Simulation summary

formula, case, functional, remark, energy of the final state with respect to the neutral dangling bond plus free H2S [eV]
Si dangling bond back-bonded to three Si atoms near the HfO2/Si(001) interface, "0.7 Å into the Si from interface 2, the lower (001) face of Si against HfO2, total charge 0, reaction: Si• + H2S → Si-SH + H", HISS, "one path at one site in one model; the released atom ends up bonded, not free; not checked against measurements", -0.27